{"compound": "amorphous multicomponent oxide with In, Ga and Zn cations in a mole ratio of 4:2:3", "system": "O vacancy holding one H (charge 0; as H on metal; the missing O was bonded to 2 In and 1 Zn; nearest metals Zn at 1.9 Å, In at 1.9 Å, In at 2.9 Å, In at 2.9 Å and Ga at 3.2 Å)", "method": "HSE06", "remark": "not checked against measurements; a learned potential made the glass", "Eq − ½(E_(q−1) + E_(q+1)) (> 0: charge state q never stable) [eV]": 1.07}
{"compound": "amorphous gallium zinc oxide with an atomic Ga:Zn ratio of 1:2", "system": "O vacancy holding one H (charge 0; as H on metal; the missing O was bonded to 1 Ga and 3 Zn; nearest metals Ga at 2.0 Å, Zn at 2.0 Å, Zn at 2.3 Å, Zn at 2.4 Å and Ga at 3.6 Å)", "method": "HSE06", "remark": "not checked against measurements; a learned potential made the glass", "Eq − ½(E_(q−1) + E_(q+1)) (> 0: charge state q never stable) [eV]": 0.46}
{"compound": "amorphous indium gallium oxide with an atomic In:Ga ratio of 1:2", "system": "interstitial H (charge 0; as H on metal; nearest metals Ga at 2.1 Å, Ga at 2.5 Å, In at 2.5 Å, Ga at 2.6 Å and Ga at 3.1 Å)", "method": "HSE06", "remark": "not checked against measurements; a learned potential made the glass", "−U/2 with U = E(q+1) + E(q−1) − 2E(q), positive if this form is never stable, counting only the hydride at -1 [eV]": 2.06}
{"compound": "amorphous gallium zinc oxide with an atomic Ga:Zn ratio of 1:5", "system": "O vacancy holding one H (charge 0; as H on metal; the missing O was bonded to 2 Ga and 1 Zn; nearest metals Ga at 1.9 Å, Ga at 2.1 Å, Zn at 2.5 Å, Zn at 2.8 Å and Zn at 2.8 Å)", "method": "HSE06", "remark": "not checked against measurements; a learned potential made the glass; it may ionize in a larger cell", "Eq − ½(E_(q−1) + E_(q+1)) (> 0: charge state q never stable) [eV]": 1.09}
{"compound": "amorphous indium zinc oxide with an atomic In:Zn ratio of 1:2", "system": "interstitial H (charge 0; as H on metal; nearest metals Zn at 1.7 Å, In at 2.0 Å, Zn at 2.3 Å, In at 2.8 Å and In at 2.9 Å)", "method": "HSE06", "remark": "not checked against measurements; a learned potential made the glass; the structure isn't a minimum in HSE06", "−U/2 with U = E(q+1) + E(q−1) − 2E(q), positive if this form is never stable, counting only the hydride at -1 [eV]": 2.09}
{"compound": "amorphous InGaZnO4", "system": "interstitial H (charge 0; as H on metal; nearest metals Zn at 1.7 Å, In at 2.1 Å, In at 2.7 Å, In at 3.1 Å and Ga at 3.3 Å)", "method": "HSE06", "remark": "not checked against measurements; a learned potential made the glass; the structure isn't a minimum in HSE06", "−U/2 with U = E(q+1) + E(q−1) − 2E(q), positive if this form is never stable, counting only the hydride at -1 [eV]": 2.41}
{"compound": "amorphous gallium zinc oxide with an atomic Ga:Zn ratio of 5:1", "system": "O vacancy holding one H (charge 0; as H on metal; the missing O was bonded to 3 Ga; nearest metals Ga at 1.6 Å, Ga at 1.7 Å, Ga at 2.3 Å, Ga at 3.3 Å and Ga at 3.4 Å)", "method": "HSE06", "remark": "not checked against measurements; a learned potential made the glass", "Eq − ½(E_(q−1) + E_(q+1)) (> 0: charge state q never stable) [eV]": 0.87}
{"compound": "amorphous Ga2O3", "system": "interstitial H (charge 0; as unbonded H; nearest metals Ga at 2.4 Å, Ga at 2.7 Å, Ga at 2.8 Å, Ga at 2.9 Å and Ga at 3.0 Å)", "method": "HSE06", "remark": "not checked against measurements; a learned potential made the glass", "−U/2 with U = E(q+1) + E(q−1) − 2E(q), positive if this form is never stable, counting only the hydride at -1 [eV]": 2.04}